Simulation summary

1. Ca5YMg6 (Immm): r2SCAN mean Bader charge (Ca) 1.21 e, mean Bader charge (Y) 0.85 e, mean Bader charge (Mg) -1.15 e
2. MgTi5Co6 (Immm): r2SCAN nearest neighbours (Ti–Co) 2.54 Å, nearest neighbours (Mg–Co) 2.64 Å
3. EuFeP2O7 (P-1): r2SCAN+U mean Bader charge (Eu) 1.71 e, mean Bader charge (Fe) 1.53 e, mean Bader charge (P) 3.87 e, mean Bader charge (O) -1.57 e
4. Na2CeTeO6 (R-3, no. 148): HSE06 theoretical band gap 3.69 eV